DFT results

Pt2Cu (P3m1), neutral Pt_Cu (next to 3 Cu and 9 Pt), 36-atom cell by r2SCAN → near-Fermi-level density of states (DOS, window half-width ≈ 0.4 eV) 0.825 states/eV per atom
VFeF6 (R-3), Ni_Fe, 1 in 4 by PBEsol → near-Fermi-level density of states (DOS, window half-width ≈ 0.4 eV) 0.545 states/eV per atom, near-EF spin polarization -99.98 %, net spin magnetic moment per cell 10 μ_B, max. atomic spin moment ms 3.766 μ_B
Fe3Pt4Ni4 (Immm) by optPBE-vdW → near-Fermi-level density of states (DOS, window half-width ≈ 0.4 eV) 1.067 states/eV per atom, near-EF spin polarization -38.78 %, max. atomic spin moment ms 2.896 μ_B
Ca2IrRhSi2 (P21/m) by LDA → near-Fermi-level density of states (DOS, window half-width ≈ 0.4 eV) 0.499 states/eV per atom
Mg5In6Al (Immm) by v2-sregTM → near-Fermi-level density of states (DOS, window half-width ≈ 0.4 eV) 0.408 states/eV per atom
Pt2CuZn (P4/mmm), Ga_Zn, 1 in 8 by HSE06 (remark: doubtful: the average over energy may be far from the value at the Fermi level itself, and can even change the other way) → near-Fermi-level density of states (DOS, window half-width ≈ 0.4 eV) 0.272 states/eV per atom
ScV2Ga4 (I4/mmm), neutral Sc_V, 28-atom cell by PBEsol → near-Fermi-level density of states (DOS, window half-width ≈ 0.4 eV) 0.589 states/eV per atom, near-EF spin polarization -2.38 %, net spin magnetic moment per cell 0.634 μ_B, max. atomic spin moment ms 0.337 μ_B
BaZnGa (Pnma), neutral V_Zn, 24-atom cell by r2SCAN+D4 → near-Fermi-level density of states (DOS, window half-width ≈ 0.4 eV) 0.597 states/eV per atom
WTiO4 (I-4m2), F_O (next to 2 Ti and 1 W), 5% F by PBEsol (remark: doubtful: the cell isn't fully relaxed) → near-Fermi-level density of states (DOS, window half-width ≈ 0.4 eV) 0.260 states/eV per atom
Ti3TaNb3C7 (R3m) by r2SCAN-L → near-Fermi-level density of states (DOS, window half-width ≈ 0.4 eV) 0.310 states/eV per atom
Ti2Rh (I4/mmm), Fe substituting for Ti, 1 in 18 by r2SCAN → near-Fermi-level density of states (DOS, window half-width ≈ 0.4 eV) 0.636 states/eV per atom, near-EF spin polarization 12.55 %, net spin magnetic moment per cell 3.178 μ_B, max. atomic spin moment ms 3.116 μ_B
SrGa2Al6 (P4/mmm), Si_Al (site 2 of 3), 1 in 24 by MS0 → near-Fermi-level density of states (DOS, window half-width ≈ 0.4 eV) 0.424 states/eV per atom
anti-CdI2-type CTa2, neutral V_C, 27-atom cell by r2SCAN → near-Fermi-level density of states (DOS, window half-width ≈ 0.4 eV) 0.357 states/eV per atom
Mg5Zn2In (Fmmm), neutral Mg_i, 32-atom cell by HSE06 → near-Fermi-level density of states (DOS, window half-width ≈ 0.4 eV) 0.339 states/eV per atom
ScMnGe (P31m), neutral C_i, 27-atom cell by PBEsol → near-Fermi-level density of states (DOS, window half-width ≈ 0.4 eV) 0.637 states/eV per atom, near-EF spin polarization -24.98 %, net spin magnetic moment per cell 16.63 μ_B, max. atomic spin moment ms 2.403 μ_B
Ca2AgIn8 (P4/mmm), Ge_In (site 2 of 3), 1 in 32 by LDA → near-Fermi-level density of states (DOS, window half-width ≈ 0.4 eV) 0.444 states/eV per atom